Calculated properties

At the r2SCAN on HSE06 geometries level, Re at the Al position (Re_Al) in wurtzite AlN (P63mc) (charge +2, spin 1, about C3v symmetry, nucleus: Al with 4 N at 1.87 to 1.96 Å, 3.22 Å from the atom with the most spin, mean of 3 alike) (remark: the isotropic part lacks core polarization) shows an isotropic ²⁷Al HFCC of 8.92 MHz and an axial part b of the aluminum-27 hyperfine interaction (A∥ = A_iso + 2b) of 1.39 MHz.